Simulation summary

| Crystal | Space group | System | measured | Functional | Remark | Electron affinity [eV] |
|---|---|---|---|---|---|---|
| γ-SnF2 | P41212 | (001) surface, 12.4 Å film | - | PBEsol | - | 2.31 |
| Pb₃S₂Se(112̄0) surface | No. 164 | slab thickness = 8.4 Å | - | LDA | - | 3.73 |
| AgCuAl2O4 | P-6m2 | (11-20) surface, 7.3 Å film | - | PBE+D4 | - | 3.62 |
| Hg₃AsSe₃SI | No. 186 | 2D slab, thickness 1 layer | - | PBE+D3(BJ) | doubtful | 3.91 |
| SnSSe | No. 156 | 2D slab, thickness 1 layer | - | HSE06@PBE | doubtful | 4.85 |
| GeBi₂Te₄ | - | 2D slab | - | PBE | - | 4.24 |
| InTe | P63/mmc | sheet, 2 layers | - | PBE+D3(BJ) | - | 4.08 |
| orthorhombic ZnSiN2 | Pna21 | (100) surface, 5.2 Å film | - | r2SCAN | - | 3.00 |
| PtSeTe | P3m1 | (11-20) surface, 3.9 Å film | - | PBE | - | 3.88 |
| hafnium titanate (HfTiO₄) | No. 18 | (010) facet, slab thickness = 10.1 Å | - | rVV10 | - | 4.09 |
| GaAsP2 | Cm | sheet, 1 layer | - | PBE0@PBE | doubtful | 4.54 |
| In2S3 | R-3m | sheet, 1 layer | - | r2SCAN+D3(BJ) | - | 5.75 |
| ferroelectric orthorhombic hafnium oxide(100) surface | - | slab thickness = 5.2 Å | HfO2 (phase not stated): electron affinity = 2.7 eV | PBE | - | 3.10 |
| zinc telluride (ZnTe) | No. 216 | (110) facet, slab thickness = 8.5 Å | ZnTe (cubic, F-43m): electron affinity = 3.53 eV (298 K) | LDA | - | 3.45 |
| rock-salt AgCl | Fm-3m | (001) surface, 8.2 Å film | AgCl (Fm-3m): electron affinity = 3 eV | WC | - | 4.42 |
| MnZnOS(112̄0) surface | No. 156 | slab thickness = 3.6 Å | - | PBE | - | 3.57 |